Compound & Symmetry & Case & Functional & Remark & Result \\
\hline
ScZrRu$_{2}$ & No. 225 & Zr$_{\mathrm{Ru}}^{0}$ center, 32-atom cell & PBEsol & doubtful: the average over energy may be far from the value at the Fermi level itself, and can even change the other way & D(E) averaged from about 0.4 eV below to about 0.4 eV above E$_{F}$ 0.556 states/eV per atom \\
Zn2PSb2As & Cc & - & SG4 & doubtful: it includes the strain energy of another functional's geometry & formation enthalpy 0.10 eV/atom \\
SrAsH & No. 160 & H$_{\mathrm{i}}^{0}$ center, 36-atom cell, from the pure elements & HSE06 & doubtful: it includes the strain energy of another functional's geometry & formation energy 1.47 eV \\
In$_{2}$GaAs$_{3}$ & No. 146 & Hf$_{\mathrm{In}}$ center (site 2 of 2), 1 in 8 & r²SCAN-L & - & calculated largest gap near E$_{F}$ 0.396 eV; calculated gap between the highest occupied and lowest unoccupied levels 0.000 eV \\
BaPd$_{3}$Ga$_{4}$ & No. 123 & - & r²SCAN+D3(BJ)-ATM & - & D(E) averaged from about 0.4 eV below to about 0.4 eV above E$_{F}$ 0.421 states/eV per atom \\
NbSiSe & P4/nmm & - & r2SCAN & - & D(E) averaged from about 0.2 eV below to about 0.2 eV above E$_{F}$ 0.386 states/eV per atom \\
K$_{3}$In$_{2}$Br$_{5}$ & No. 139 & - & PBEsol & - & Debye temperature (elastic) 146.6 K \\
La$_{3}$UAs$_{4}$ & No. 221 & - & HISS & doubtful: the cells may be in different spin or electronic states, so their differences needn't come from the stated change & maximum local spin moment 2.669 Bohr magnetons \\